First-principles data

rhombohedral Bi2Sn3P6 (bismuth tin phosphide) (R3m) by MACE-MPA-0 (machine-learned potential) -> lowest zone-center optical phonon frequency (negative if imaginary) -94.02 1/cm
cubic Pd3Ge (palladium germanide) (Fm-3m) by r2SCAN -> D(E) averaged from about 0.2 eV below to about 0.2 eV above EF 0.441 states/eV per atom, average electron speed at the Fermi level 7.725 10⁵ m/s
Sc3AlO (Pm-3m), +3% biaxial strain in the (111) plane by WC -> D(E) averaged from about 0.2 eV below to about 0.2 eV above EF 0.732 states/eV per atom
monoclinic BaMg2O7Si2 (C2/c) by r2SCAN -> directional harmonic mean hole mass ⟨1/mh*⟩⁻¹ 5.522 m_0